DFT results

DFT (r2SCAN) gives Ir_Pb in macedonite (PbTiO3) a dNN(Ir–O) at q = 0 of 1.97 angstrom, a Δr(Ir) from the lattice site, q = 0 of 1.45 angstrom, a dNN(Ir–O) at q = -1 of 2.04 angstrom and a Δr(Ir) from the lattice site, q = -1 of 1.58 angstrom.